crystal; case; method; remark; ⁷¹Ga quadrupolar coupling constant C_Q [MHz]; EFG asymmetry parameter η
amorphous InGaZnO4 of low density (5.53 g/cm³); Ga atom (bonded to 4 O at 1.79 to 1.89 Å), defect-free, quenched sample 6; r2SCAN meta-GGA; "such values missed their lab check; a learned potential made the glass"; -20.4; 0.14
Ga2O3 in the amorphous state; "Ga atom (bonded to 4 O; 2.32 Å from the defect) at interstitial H (charge +1; as a hydroxyl; nearest metals Ga at 2.2 Å, Ga at 2.3 Å, Ga at 2.6 Å, Ga at 2.9 Å and Ga at 2.9 Å)"; r2SCAN meta-GGA; "such values missed their lab check; a learned potential made the glass; includes a lasting rearrangement of the glass"; -21.7; 0.52